Q: What does r²SCAN+rVV10 give for the band of the antisymmetric deformation of CH3 bonded to Si (mixed with the antisymmetric deformation of CH3 bonded to N; 4 modes per cell) at the reacting site after the step O-H* + SiMe2(NMe2)2 → O-SiMe2(NMe2)* + HNMe2 on hydroxylated α-Al2O3(0001), with 15.3 bridging OH per nm² (1.4 nm² cell) (remark: the product may have lower forms)?
A: The band composition (share of the assigned motion) is 74 %.

Task: estimate the r²SCAN+rVV10 result for the band of the bend of OH bonded to Si (mixed with the rock of CH3 bonded to N; the higher in wavenumber of 2 such; 2 modes per cell) at the reacting site before the step O-H* + O-Hf(C5H5)(NMe2)2* → (O)2Hf(C5H5)(NMe2)* + HNMe2 (earlier: HfCp(NMe2)3 binds at O-H and loses NMe2 as HNMe2) on a-SiO₂ with 4.1 surface OH sites per nm² (cell area 1.5 nm²) (remark: one small patch, and a learned potential made the glass).
Answer: band composition (share of the assigned motion) 51 %